Simulation summary

Ta3Mo5 in Pmmm, -1.5% biaxial strain in the (010) plane by DFT (r2SCAN) → V/N 16.2 Å³ per atom
In4AsSb3 in P3m1 by DFT-PBE → V/N 34.8 Å³ per atom
Ba2TiSnO6 in Fm-3m by DFT-PBE → V/N 13.8 Å³ per atom
InAlPSb in P3m1, -0.8% biaxial strain in the (10-10) plane by SevenNet-l3i5 (machine-learned potential) → V/N 27.6 Å³ per atom